{"formula": "hafnium tin selenide (HfSnSe4)", "sg": "P2/m", "xc": "r2SCAN+rVV10", "elastic constant (C11) [GPa]": 98.3, "elastic constant (C12) [GPa]": 27.2, "elastic constant (C13) [GPa]": 15.7, "elastic constant (C22) [GPa]": 116, "elastic constant (C23) [GPa]": 13.2, "elastic constant (C33) [GPa]": 29.7}
{"formula": "lanthanum platinum arsenide (La6PtAs2)", "sg": "P-62m", "xc": "r2SCAN+rVV10", "electrons per atom (filled shells, La 5d)": 2.2, "band centre from the Fermi level (filled shells, La 5d) [eV]": -1.71, "electrons per atom (filled shells, La 4f)": 0.2, "band centre from the Fermi level (filled shells, La 4f) [eV]": -1.47, "electrons per atom (filled shells, Pt 5d)": 8.8, "band centre from the Fermi level (filled shells, Pt 5d) [eV]": -3.65}
{"formula": "Ca2N2S", "sg": "C2/c", "xc": "r2SCAN shifted to the HSE06 gap", "refractive index at 589 nm (at 45° from c)": 2.34, "refractive index at 589 nm (at 32° from a)": 2.52, "refractive index at 589 nm (at 3° from b)": 4.36}
{"formula": "BaSrAuGe3", "sg": "Fmmm", "xc": "r2SCAN meta-GGA", "interband ε2 (0.5 eV)": 26, "interband ε2 (0.75 eV)": 30, "interband ε2 (1 eV)": 17, "interband ε2 (1.25 eV)": 14, "interband ε2 (1.5 eV)": 14, "interband ε2 (2 eV)": 17}
{"formula": "CrSbO4", "sg": "I41md", "xc": "r2SCAN+U", "field gradient Vzz (Cr) [×10²¹ V/m²]": -1.84, "field gradient's asymmetry (Cr)": 0.97, "quadrupole coupling size (Cr) [MHz]": 6.68, "highest NQR line (Cr) [MHz]": 3.83, "field gradient Vzz (Sb) [×10²¹ V/m²]": -6.29, "field gradient's asymmetry (Sb)": 0.92}
{"formula": "half-Heusler LiMgP", "sg": "F-43m", "xc": "r2SCAN meta-GGA", "mean electron effective mass [m_e]": 0.32}
{"formula": "AuAsTe", "sg": "Cm", "xc": "r2SCAN+rVV10", "interband ε2 (3 eV)": 13, "interband ε2 (5 eV)": 5.8}
{"formula": "CsRu(SO4)2", "sg": "C2/m", "xc": "r2SCAN meta-GGA", "quadrupole coupling size (Ru) [MHz]": 186, "highest NQR line (Ru) [MHz]": 52.3, "field gradient Vzz (S) [×10²¹ V/m²]": -2.44, "field gradient's asymmetry (S)": 0.10, "quadrupole coupling size (S) [MHz]": 4.10, "highest NQR line (S) [MHz]": 2.05}
{"formula": "C24H26N2O14Zn2", "sg": "P-1", "xc": "r2SCAN+rVV10", "volume [Å³/atom]": 9.2}
{"formula": "Mg6GaAl", "sg": "Amm2", "xc": "r2SCAN meta-GGA", "field gradient Vzz (Ga) [×10²¹ V/m²]": -2.18, "field gradient's asymmetry (Ga)": 0.95, "quadrupole coupling size (Ga) [MHz]": 9.00, "highest NQR line (Ga) [MHz]": 5.14, "field gradient Vzz (Al) [×10²¹ V/m²]": -0.90, "field gradient's asymmetry (Al)": 0.74}
{"formula": "TbMoO4Cl", "sg": "C2/m", "xc": "HSE06 hybrid DFT", "remark": "4f levels left out", "calculated least direct gap [eV]": 4.20}
{"formula": "Sr-Ca-Rh-Zn compound SrCaRhZn", "sg": "R3m", "xc": "r2SCAN+rVV10", "plasma frequency [eV]": 4.22, "rms Fermi velocity [×10⁵ m/s]": 5.26, "resistivity times mean free path [×10⁻¹⁶ Ω m²]": 15.8, "lowest plasma frequency [eV]": 3.98, "highest plasma frequency [eV]": 4.33, "resistivity times mean free path along best axis [×10⁻¹⁶ Ω m²]": 15.0}